Calculated properties

Within DD-RSH-CAM, Au on Si's site in Si2CN4 in Aea2 (remark: this charge state isn't settled) is found to have a nearest-neighbour distance d_NN of Au (neighbour: N), charge +4 of 1.98 angstrom, an Au displacement from the ideal lattice site, charge state +4 of 1.42 angstrom, a nearest-neighbour distance d_NN of Au (neighbour: C), charge +3 of 2.00 angstrom, an Au displacement from the ideal lattice site, charge state +3 of 1.15 angstrom, a nearest-neighbour distance d_NN of Au (neighbour: C), charge +2 of 1.99 angstrom and an Au displacement from the ideal lattice site, charge state +2 of 1.14 angstrom.